First-principles data

harmonic transition-state theory on r2SCAN+rVV10//rev-vdW-DF2 run on reaction HI* + O* → OH* + I* on Si-terminated hexagonal MoSi2(10-11) (remark: the same calculation in rev-vdW-DF2 missed its lab check on barriers) finished: log10 k_fwd (s⁻¹ per site, unit coverages) at 200 °C = 11.3, log10 k_fwd (s⁻¹ per site, unit coverages) at 300 °C = 11.5, log10 k_fwd (s⁻¹ per site, unit coverages) at 400 °C = 11.6
r2SCAN+rVV10 run on one Pd atom on free-standing monolayer 1H-MoS2 with two S vacancies, one in each face and as close as they can be (remark: not checked against measurements) finished: penetration barrier through the sheet from the landing site = 3.83 eV
LDA run on anatase-phase TiO2, orthorhombic Imma film, (100) orientation, biaxial strain of +2% (remark: not checked against measurements) finished: elastic strain energy relative to the stress-free state = 25.0 meV per formula unit, mean of the two in-plane principal stresses (tension taken as positive) = 5.7 GPa
r2SCAN+rVV10 run on H2 adsorbed on the clean Ru(0001) surface, non-dissociative adsorption, θ = 0.99 nm⁻² (remark: partly dissociated, with a bond stretched by over 18%; at best metastable, as a reacted form is lower in r2SCAN+rVV10) finished: slab deformation energy = 0.09 eV, ΔE_def of the adsorbate = 0.50 eV, ΔE_int of the deformed adsorbate and slab = -1.27 eV, adsorption energy contribution from nonlocal vdW correlation = -0.08 eV, ΔZPE_ads = 0.07 eV, maximum adsorbate vibrational wavenumber (harmonic approximation) = 2188 1/cm
optB88-vdW//r2SCAN+rVV10 run on a-SiO2 with a surface OH coverage of 4.1 per nm², reaction [C2H3O2]* + Ru(dmbd)(CO)3 → [C2H3O2]Ru(dmbd)(CO)2* + CO (Ru(dmbd)(CO)3 = tricarbonyl(2,3-dimethylbutadiene)ruthenium) at a full inhibitor layer of acetic acid (bound by AcOH + OH* → C2H3O2* + H2O; 3.4 per nm²), less one molecule per cell,, 1.45 nm² periodic slab model (remark: not checked against measurements; one patch of a glass that a learned potential made; the slab has a lower form) finished: reaction energy to the adsorbed products, relative to the separated reactants = 0.36 eV, reaction energy from the separated reactants to the separated products = 0.61 eV
optB88-vdW//r2SCAN+rVV10 run on w-CoO(0001) with a bridging OH density of 5.7 × 10¹⁴ cm⁻² (Co native oxide model), H2O adsorbed on a full inhibitor layer of aniline (bound by aniline + OH* → C6H6N* + H2O; 3.6 per nm²), 1.40 nm² periodic slab model (remark: r2SCAN+rVV10 missed its lab check on layers' densities and losses; includes a rearrangement of the surface; this method nearly closes the oxide's gap) finished: molecular adsorption energy (negative if bound) = -0.80 eV
DD-RSH-CAM run on α-Al2O3 (R-3c), interstitial F (remark: a lower state may be missing; the carriers may be the host's own; a charge may not be stable; this method missed its lab check) finished: highest stable charge state = 3 e
CCSD(T)//ωB97X-D3(BJ) run on the gas-phase dissociation MoO2Et → MoO2 + C2H5 (remark: not checked against measurements; some of this molecule's thresholds have a large triples correction) finished: bond strength (BDE, 0 K) = 3.16 eV
r2SCAN+rVV10 run on SiH3(NMe2) adsorbed on fluorinated wurtzite ZnO(10-10), with 11.9 F per nm², non-dissociative adsorption, θ = 0.75 nm⁻² (remark: the surface is metastable, as it has a lower form; at best metastable, as a reacted form is lower in r2SCAN+rVV10; a bond of the surface opens) finished: q_ads (Bader, net) = 0.19 e, VL shift upon adsorption = -1.38 eV
harmonic transition-state theory on r2SCAN+rVV10//rev-vdW-DF2 run on the reaction Mo(N(CH3)2)(NH)* → Mo(HN(CH3)2)N* on Mo/N-terminated β-Mo2N(001) (remark: the same calculation in rev-vdW-DF2 missed its lab check on barriers) finished: log10 of the rate constant of the forward reaction in s⁻¹ at 200 °C = -9.9, log10 of the rate constant of the forward reaction in s⁻¹ at 300 °C = -5.7, log10 of the rate constant of the forward reaction in s⁻¹ at 400 °C = -2.7
RPBE//PBE0-D3(BJ) run on gas-phase reaction NbF4 → NbF3 + F (remark: not checked against measurements; a ground state's spin is unsure) finished: enthalpy change for the reaction at 298 K = 553.1 kJ mol⁻¹
scalar-relativistic Hartree-Fock run on Na–Mn pair (neutral atoms, isolated), energy: CM frame, scattering: classical, potential: repulsive part, state: lowest found (remark: not checked against measurements) finished: transport cross-section σ_tr at E = 100 eV = 2.92 Å², transport cross-section σ_tr at E = 300 eV = 1.55 Å², transport cross-section σ_tr at E = 1000 eV = 0.700 Å², transport cross-section σ_tr at E = 3000 eV = 0.319 Å²
CCSD(T)//PBE0-D3(BJ) run on gas-phase reaction AlH(N(CH3)2)2 → AlH2(N(CH3)2) + CH3NCH2 (remark: the same calculation in ωB97M-V missed its lab check on main-group barriers) finished: ΔH‡(298 K), single step = 181.9 kJ mol⁻¹
r²SCAN run on O vacancy in the vicinity of the a-InGaZnO4/a-Al2O3 interface, 3.1 Å from interface 2 in a-Al2O3, coordinated by 3 Al (remark: one site in one model; one charge is only metastable; not converged with the cell's size; a lower structure may be missing; the same calculation in HSE06 missed its lab check) finished: E(+2/+1) − E_V, with E_V of amorphous InGaZnO4 = 3.25 eV, E(+2/0) − E_V, with E_V of amorphous InGaZnO4 = 2.98 eV
ωB97M-V//ωB97X-D3(BJ) run on gas-phase fragmentation of the FeBr(CO)⁻ anion to Fe(CO)⁻ and atomic bromine (remark: not checked against measurements; spin-contaminated) finished: E_diss at 0 K = 4.83 eV
CCSD(T)//ωB97X-D3(BJ) run on dissociative (e,2e) reaction of gas-phase InCl3(AsH3) leading to neutral InCl2(AsH3) and the Cl⁺ ion (remark: not checked against measurements) finished: thermochemical onset at 0 K = 16.81 eV